First-principles data

Q: What does r²SCAN give for ScRhPtSn [I-4m2] (+3% biaxial strain in the (110) plane)?
A: The volume is 17.7 Å³/atom.

Task: estimate the EAM (force field) result for Co5 Ni4 [I4/mmm].
Answer: bulk modulus 187 GPa

Q: What does r²SCAN give for Ge1 In2 S1 [Cm]?
A: The volume is 28.2 Å³/atom.

Task: estimate the r²SCAN result for ordered Ta$_{1.5}$Nb$_{0.5}$Mo [I4/mmm] (I4/mmm order with 56% unlike pairs).
Answer: volume 17.1 Å³/atom

Q: What does r²SCAN give for Co8 Ti1 Y3 [R3m] (at 5 GPa) (remark: doubtful)?
A: The net moment is 0.60 μB/atom.

Q: What does r²SCAN give for Al1 Cs2 H5 [P4/mmm]?
A: The density is 3.106 g/cm³, the mean distance to the nearest neighbour is 2.079 Å, the lattice constant a is 6.412 Å, the lattice constant c is 3.873 Å and the mean distance from the Cs site to its 10 nearest neighbours is 3.065 Å.

Q: What does r²SCAN give for Al3 Cu2 [P$\bar{3}$m1] (+1.6% uniaxial strain along [1-100])?
A: The mean transverse strain is -0.445 %.

Task: estimate the AK13 result for AuBiS2 [R-3m].
Answer: computed band gap 0.17 eV

Task: estimate the HSE06 result for Ac1 La1 Se1 Te3 Tl2 [P1].
Answer: volume 38.2 Å³/atom

Q: What does HSE06 give for Be1 Mg3 N2 O1 [P4/mmm]?
A: The computed smallest direct gap is 2.553 eV, the shear modulus (Hill average) is 75.25 GPa, the Young's modulus (Hill average) is 190.9 GPa, the elastic constant C11 is 301.4 GPa, the elastic constant C12 is 23.15 GPa and the elastic constant C13 is 64.15 GPa.

Task: estimate the LAK result for Au1 Cu7 In1 [Imm2].
Answer: density of states within about 0.2 eV of the Fermi level 0.279 states/eV per atom

Q: What does LAK give for Mg1 Na4 Se6 Si2 [C2] (-2% uniaxial strain along [100])?
A: The mean electron mass is 0.83 m_e.

Task: estimate the HSE06 result for Mn4 Nb1 O9 Ta1 [P3c1].
Answer: largest spin moment on one atom 4.576 μB

Task: estimate the HSE06 result for Fe1 Mn1 Zn4 [Immm] (+2.25% shear strain between [100] and [001]).
Answer: computed band gap 0.00 eV

Q: What does PBEsol give for Br6 K2 Pt1 [P4/mnc]?
A: The computed band gap is 1.35 eV.

Task: estimate the PBEsol result for YCo [Cmcm] (-3% uniaxial strain along [100]).
Answer: density of states within about 0.2 eV of the Fermi level 0.889 states/eV per atom, mean Fermi velocity 1.717 10⁵ m/s, energy relative to the unstrained cell 3.131 meV/atom and uniaxial stress, positive in tension -1.756 GPa